DFT results

According to r2SCAN+rVV10, monoclinic N3TiZr2 in P2/m (remark: doubtful: it includes the strain energy of another functional's geometry) has an energy relative to the P21/m order of 8.816 meV/atom.

According to LAK, monoclinic C4Ta3V in C2/m (R-3m order) (remark: doubtful: it includes the strain energy of another functional's geometry) has an energy relative to the P21/m order of 0.965 meV/atom.